{"formula": "Ga₆Zr₁₀C", "sg": "P3̄1m", "case": "neutral missing zirconium atom (site 2 of 3), vs. pure elements, 34 atoms/cell", "xc": "PBEsol", "formation energy [eV]": 2.54}
{"formula": "Ba4Hf3TiO12", "sg": "Amm2", "case": "neutral O vacancy (site 1 of 5), 40-atom cell, from the pure elements", "xc": "MACE-MPA-0 (machine-learned potential)", "formation energy [eV]": 6.03}
{"formula": "Ni2B", "sg": "Fm-3m", "case": "neutral B vacancy, 24-atom cell, B-rich", "xc": "PBEsol", "formation energy [eV]": 2.56}
{"formula": "Ba₆Na₁₆N", "sg": "Im3̄m", "case": "neutral missing barium atom, vs. pure elements, 46 atoms/cell", "xc": "HSE06", "remark": "doubtful: it includes the strain energy of another functional's geometry", "formation energy [eV]": 0.54}
{"formula": "GaIn₅Se₃S₃", "sg": "P1", "case": "neutral native indium interstitial, vs. pure elements, 36 atoms/cell", "xc": "PET-OMat-S+D3(BJ) (machine-learned potential)", "formation energy [eV]": 1.11}
{"formula": "Pd14SnSb", "sg": "P4/mmm", "case": "neutral Pd vacancy (site 3 of 5), 32-atom cell, from the pure elements", "xc": "MACE-MPA-0 (machine-learned potential)", "formation energy [eV]": 0.59}
{"formula": "SrCaCu2P2", "sg": "P-3m1", "case": "neutral Ca vacancy, 24-atom cell, from the pure elements", "xc": "PBEsol", "formation energy [eV]": 3.66}
{"formula": "Ir₃Ti₄", "sg": "P1̄", "case": "neutral missing iridium atom (site 3 of 3), Ti-rich limit, 28-atom supercell", "xc": "OFR2", "remark": "doubtful: it includes the strain energy of another functional's geometry", "formation energy [eV]": 0.35}
{"formula": "PBr₅", "sg": "Pbcm", "case": "neutral missing bromine atom (site 1 of 4), Br-rich limit, 48-atom supercell", "xc": "MACE-MPA-0 (machine-learned potential)", "formation energy [eV]": 0.83}
{"formula": "Co₃IrSc₂", "sg": "R3̄m", "case": "neutral scandium on the iridium site, vs. pure elements, 24 atoms/cell", "xc": "optPBE-vdW", "formation energy [eV]": 2.35}
{"formula": "GaCr₂V₂Se₈", "sg": "Imm2", "case": "neutral missing selenium atom (next to 2 Cr and 1 V), vs. pure elements, 26 atoms/cell", "xc": "HSE06", "remark": "doubtful: it includes the strain energy of another functional's geometry", "formation energy [eV]": 1.13}
{"formula": "Ga₅RuHf", "sg": "P4/mmm", "case": "neutral interstitial carbon atom, vs. pure elements, 28 atoms/cell", "xc": "r2SCAN+SOC", "formation energy [eV]": 1.42}